{"formula": "Sc2HfIr2", "sg": "P-3m1, trigonal", "case": "(11-20) surface plane, 6.7-Å-thick slab", "xc": "r²SCAN+SOC", "remark": "doubtful: it includes the strain energy of another functional's geometry", "γ_surf [J m⁻²]": 1.82}
{"formula": "CdHgSSe", "sg": "P3m1", "case": "(11-20) surface, 8.5 Å film", "xc": "LDA", "remark": "doubtful: it includes the strain energy of another functional's geometry", "γ_surf [J m⁻²]": 0.34}
{"formula": "InGaAsSb", "sg": "P4mm, tetragonal", "case": "(110) surface plane, 16.1-Å-thick slab", "xc": "TM", "remark": "doubtful: it includes the strain energy of another functional's geometry", "γ_surf [J m⁻²]": 0.34}
{"formula": "Zr2NbCN2", "sg": "I4/mmm", "case": "(110) surface, 9.0 Å film", "xc": "PET-OMAD-S (machine-learned potential)", "γ_surf [J m⁻²]": 1.50}
{"formula": "Y3ScC2Se2", "sg": "P3m1, trigonal", "case": "(11-20) surface plane, 9.1-Å-thick slab", "xc": "PET-MAD-S 1.6 (machine-learned potential)", "γ_surf [J m⁻²]": 1.43}
{"formula": "La4GaSb", "sg": "C2/c, monoclinic", "case": "(100) surface plane, 8.2-Å-thick slab", "xc": "HISS", "remark": "doubtful: it includes the strain energy of another functional's geometry", "γ_surf [J m⁻²]": 1.05}
{"formula": "LaNiRuGe2", "sg": "I-4m2, tetragonal", "case": "(100) surface plane, 10.2-Å-thick slab", "xc": "SevenNet-l3i5 (machine-learned potential)", "γ_surf [J m⁻²]": 1.13}
{"formula": "InAl4As3Sb2", "sg": "Imm2, orthorhombic", "case": "(010) surface plane, 4.2-Å-thick slab", "xc": "HSE06", "γ_surf [J m⁻²]": 0.53}